Crystal, Theory, Remark, Result
Mo(HN(CH3)2)(N(CH3)2)2N adsorbed on Mo/N-terminated β-Mo2N(001), RPBE//rev-vdW-DF2, the same calculation in rev-vdW-DF2 missed its lab check, "formation energy relative to Mo(s), CH₄(g), NH₃(g) and H₂(g) 6.39 eV"
CHC(O)CHC(C)O* on Mo(111), r2SCAN+rVV10//rev-vdW-DF2, the same calculation in rev-vdW-DF2 missed its lab check, "E_form (ref. CH₄(g), H₂O(g), H₂(g)) 4.25 eV"